Simulation summary

Formula  Space group  Functional  Result
C5H8LiNO4  P1  r²SCAN+rVV10  bulk over shear modulus 2.38; longitudinal sound speed 5.72 km/s; transverse sound speed 2.97 km/s; mean sound speed 3.32 km/s; Debye temperature 494 K; minimum lattice thermal conductivity 1.6 W/(m K)
Bi<sub>2</sub>MgPtO<sub>6</sub>  P2<sub>1</sub>/c, monoclinic  DFT (r2SCAN)  elastic constant (C11) 203 GPa; elastic constant (C12) 76.4 GPa; elastic constant (C13) 51.2 GPa; elastic constant (C22) 158 GPa; elastic constant (C23) 67.0 GPa; elastic constant (C33) 179 GPa